PBEsol on HSE06 geometries predicts that Sc on Hf's site next to Y on Hf's site in monoclinic HfO2 (P21/c) (charge -1, spin 1/2, about C1 symmetry, nucleus: O with 3 Hf at 2.04 to 2.18 Å, 2.7 Å from the atom with the most spin) (remark: this charge is never the stable one) has a ¹⁷O isotropic hyperfine coupling constant of -6.51 MHz, an anisotropic ¹⁷O hyperfine coupling constant b (A∥ = a + 2b) of -11.1 MHz and a local spin population from Voronoi analysis of 0.071 electrons. PBEsol on HSE06 geometries predicts that an Al–N defect pair (Al_Zr–N_O) in monoclinic ZrO2 (charge +3, spin 1/2, on the O site with 3 Zr at a mean 2.09 Å, about C1 symmetry, nucleus: O with 1 Al at 1.84 Å and 3 Zr at 2.21 to 2.28 Å, 2.63 Å from the atom with the most spin) has a ¹⁷O isotropic hyperfine coupling constant of -2.16 MHz, an anisotropic ¹⁷O hyperfine coupling constant b (A∥ = a + 2b) of -2.35 MHz and a local spin population from Voronoi analysis of 0.014 electrons. HSE predicts that a Ga–Si defect pair (Ga_Ge–Si_Ge) in rutile GeO2 (P4_2/mnm, #136) (charge +1, spin 1, about Cs symmetry, nucleus: O with 1 Si at 1.85 Å, 1 Ge at 2.07 Å and 1 Ga at 2.10 Å, 3.09 Å from the atom with the most spin) has a ¹⁷O isotropic hyperfine coupling constant of -28.2 MHz, an anisotropic ¹⁷O hyperfine coupling constant b (A∥ = a + 2b) of -62.2 MHz, an e²qQ/h for ¹⁷O of -11.5 MHz, a quadrupolar asymmetry parameter η_Q of 0.42, a local spin population from Voronoi analysis of 0.808 electrons and an atomic s spin population ρ_s (PAW sphere) of 0.013 electrons. r2SCAN on HSE06 geometries gives Si on Hf's site next to Ti on Hf's site in HfSiO4 (I41/amd) (charge +1, spin 1/2, about C1 symmetry, nucleus: O with 1 Si at 1.64 Å and 2 Hf at 2.14 to 2.24 Å, 2.54 Å from the atom with the most spin) (remark: in a test radical the isotropic part was over 25% off the all-electron value) a ¹⁷O isotropic hyperfine coupling constant of -20.1 MHz and an anisotropic ¹⁷O hyperfine coupling constant b (A∥ = a + 2b) of -17.6 MHz. HSE predicts that an Ir interstitial (Ir_i) in α-quartz SiO2 (P3_221, #154) (charge +2, spin 1/2, about C1 symmetry, nucleus: O with 2 Si at 1.63 to 1.66 Å and 1 Ir at 2.47 Å, 2.47 Å from the atom with the most spin) has a ¹⁷O isotropic hyperfine coupling constant of -68.7 MHz, an anisotropic ¹⁷O hyperfine coupling constant b (A∥ = a + 2b) of -10.6 MHz, a local spin population from Voronoi analysis of 0.072 electrons, an atomic s spin population ρ_s (PAW sphere) of 0.008 electrons and a PAW-sphere p spin population of the atom of 0.050 electrons. r2SCAN on HSE06 geometries predicts that a Rh atom occupying a Zn lattice site (Rh_Zn) in wurtzite ZnO (P6_3mc, #186) (charge 0, spin 3/2, about C3v symmetry, nucleus: O with 3 Zn at 1.96 Å and 1 Rh at 2.14 Å, 2.14 Å from the atom with the most spin) (remark: in a test radical the isotropic part was over 25% off the all-electron value) has a ¹⁷O isotropic hyperfine coupling constant of -23.6 MHz and an anisotropic ¹⁷O hyperfine coupling constant b (A∥ = a + 2b) of -5.07 MHz. DD-PBE0 on HSE06 geometries gives a Mo–vacancy defect pair (Mo_In–V_In) in cubic In2O3 (charge +1, spin 1/2, on the In site with 6 O at a mean 2.18 Å and the In site with 6 O at a mean 2.19 Å, about C1 symmetry, nucleus: O with 4 In at 2.16 to 2.22 Å, 2.66 Å from the atom with the most spin) (remark: this charge is never the stable one) a ¹⁷O isotropic hyperfine coupling constant of -6.49 MHz, an anisotropic ¹⁷O hyperfine coupling constant b (A∥ = a + 2b) of -10.6 MHz and a local spin population from Voronoi analysis of 0.058 electrons. PBEsol on HSE06 geometries gives a K atom occupying a Ga lattice site (K_Ga) in beta-Ga2O3 (C2/m, #12) (charge +2, spin 2, on the Ga site with 4 O at a mean 1.84 Å, about C1 symmetry, nucleus: O with 2 Ga at 1.97 to 1.99 Å and 1 K at 2.23 Å, with the most spin) (remark: a lower, rearranged state exists; the ground state is unsure) a ¹⁷O isotropic hyperfine coupling constant of -7.35 MHz, an anisotropic ¹⁷O hyperfine coupling constant b (A∥ = a + 2b) of -25.3 MHz, an e²qQ/h for ¹⁷O of -9.12 MHz and a local spin population from Voronoi analysis of 0.698 electrons. DD-PBE0 on HSE06 geometries gives a N–N defect pair (N_O–N_O) in A-La2O3 (charge +3, spin 1/2, on the O site with 4 La at a mean 2.39 Å and the O site with 4 La at a mean 2.39 Å, about Ci symmetry, nucleus: O with 6 La at 2.35 to 2.87 Å, 4.58 Å from the atom with the most spin, mean of 2 alike) a ¹⁷O isotropic hyperfine coupling constant of -0.84 MHz, an anisotropic ¹⁷O hyperfine coupling constant b (A∥ = a + 2b) of -0.75 MHz, an e²qQ/h for ¹⁷O of 1.30 MHz and a local spin population from Voronoi analysis of 0.003 electrons. DD-PBE0 on HSE06 geometries gives an oxygen–yttrium divacancy (V_O–V_Y) in cubic Y2O3 (Ia-3, #206) (charge 0, spin 1/2, on the Y site with 6 O at a mean 2.28 Å, about C1 symmetry, nucleus: O with 3 Y at 2.18 to 2.21 Å, 3.18 Å from the atom with the most spin) (remark: this charge is never the stable one) a ¹⁷O isotropic hyperfine coupling constant of -4.35 MHz, an anisotropic ¹⁷O hyperfine coupling constant b (A∥ = a + 2b) of -3.93 MHz, an e²qQ/h for ¹⁷O of -0.75 MHz and a local spin population from Voronoi analysis of 0.021 electrons. HSE gives a Tc atom occupying a Sn lattice site (Tc_Sn) in rutile SnO2 (charge 0, spin 3/2, about D2h symmetry, nucleus: O with 1 Tc at 2.02 Å and 2 Sn at 2.07 Å, 2.02 Å from the atom with the most spin, mean of 4 alike) a ¹⁷O isotropic hyperfine coupling constant of 0.12 MHz, an anisotropic ¹⁷O hyperfine coupling constant b (A∥ = a + 2b) of -2.91 MHz, an e²qQ/h for ¹⁷O of 6.21 MHz, a quadrupolar asymmetry parameter η_Q of 0.14, a local spin population from Voronoi analysis of 0.078 electrons and a PAW-sphere p spin population of the atom of 0.033 electrons. PBEsol on HSE06 geometries gives B on Mg's site next to Na on Mg's site in MgO (Fm-3m) (charge -1, spin 1/2, about Cs symmetry, nucleus: O with 1 B at 1.52 Å, 4 Mg at 2.08 to 2.44 Å and 1 Na at 2.19 Å, 1.52 Å from the atom with the most spin, mean of 2 alike) a ¹⁷O isotropic hyperfine coupling constant of -69.0 MHz, an anisotropic ¹⁷O hyperfine coupling constant b (A∥ = a + 2b) of -4.39 MHz, an e²qQ/h for ¹⁷O of -4.80 MHz and a local spin population from Voronoi analysis of 0.037 electrons. DD-PBE0 on HSE06 geometries predicts that N on O's site next to interstitial H in θ-Al2O3 (C2/m) (charge +1, spin 1/2, on the O site with 3 Al at a mean 1.79 Å, about C1 symmetry, nucleus: O with 3 Al at 1.75 to 1.88 Å, 2.84 Å from the atom with the most spin) (remark: this charge is never the stable one) has a ¹⁷O isotropic hyperfine coupling constant of -2.52 MHz, an anisotropic ¹⁷O hyperfine coupling constant b (A∥ = a + 2b) of -2.27 MHz, an e²qQ/h for ¹⁷O of 3.01 MHz and a local spin population from Voronoi analysis of 0.011 electrons. HSE predicts that a Bi atom occupying a Si lattice site (Bi_Si) in sinoite (Si2N2O) (charge -2, spin 1/2, about C1 symmetry, nucleus: O with 2 Si at 1.64 Å, 2.82 Å from the atom with the most spin) (remark: this charge is never the stable one) has a ¹⁷O isotropic hyperfine coupling constant of -4.13 MHz, an anisotropic ¹⁷O hyperfine coupling constant b (A∥ = a + 2b) of -1.36 MHz, an e²qQ/h for ¹⁷O of -5.68 MHz, a quadrupolar asymmetry parameter η_Q of 0.12, a local spin population from Voronoi analysis of 0.025 electrons and a PAW-sphere p spin population of the atom of 0.005 electrons. HSE gives a Pt atom occupying a Hf lattice site (Pt_Hf) in ordered Hf0.5Zr0.5O2 (Pc, #7) (polar orthorhombic phase, Hf and Zr in alternate (001) planes, charge +1, spin 1/2, about C1 symmetry, nucleus: O with 2 Zr at 2.05 to 2.15 Å and 1 Hf at 2.14 Å, 2.9 Å from the atom with the most spin) a ¹⁷O isotropic hyperfine coupling constant of -2.69 MHz, an anisotropic ¹⁷O hyperfine coupling constant b (A∥ = a + 2b) of -2.32 MHz, an e²qQ/h for ¹⁷O of 2.21 MHz, a quadrupolar asymmetry parameter η_Q of 0.69, a local spin population from Voronoi analysis of 0.012 electrons and a PAW-sphere p spin population of the atom of 0.011 electrons. DD-PBE0 on HSE06 geometries gives an O–Si defect pair (O_N–Si_B) in BN (F-43m, #216) (charge +1, spin 1/2, about Cs symmetry, nucleus: O with 2 B at 1.51 Å and 1 Si at 1.66 Å, part of the defect, 2.09 Å from the atom with the most spin) (remark: this charge is never the stable one) a ¹⁷O isotropic hyperfine coupling constant of -261 MHz, an anisotropic ¹⁷O hyperfine coupling constant b (A∥ = a + 2b) of -16.9 MHz, an e²qQ/h for ¹⁷O of 6.09 MHz and a local spin population from Voronoi analysis of 0.122 electrons. DD-PBE0 on HSE06 geometries gives a vanadium atom occupying a Ti lattice site in rutile (TiO2) (charge 0, spin 1/2, about C2v symmetry, nucleus: O with 3 Ti at 1.91 to 2.02 Å, 4.62 Å from the atom with the most spin, mean of 4 alike) (remark: its structure isn't quite that of the measured centre) a ¹⁷O isotropic hyperfine coupling constant of -0.31 MHz, an anisotropic ¹⁷O hyperfine coupling constant b (A∥ = a + 2b) of -0.21 MHz, an e²qQ/h for ¹⁷O of 1.41 MHz and a local spin population from Voronoi analysis of 0.000 electrons. PBEsol on HSE06 geometries predicts that an Os atom occupying a Ti lattice site (Os_Ti) in tetragonal SrTiO3 (charge +2, spin 1, about C1 symmetry, nucleus: O with 1 Os at 1.96 Å, 1 Ti at 1.98 Å and 2 Sr at 2.74 to 2.75 Å, 1.96 Å from the atom with the most spin) (remark: some of the distortion may be the host's own) has a ¹⁷O isotropic hyperfine coupling constant of 0.42 MHz, an anisotropic ¹⁷O hyperfine coupling constant b (A∥ = a + 2b) of 3.81 MHz, an e²qQ/h for ¹⁷O of -3.68 MHz and a local spin population from Voronoi analysis of 0.112 electrons.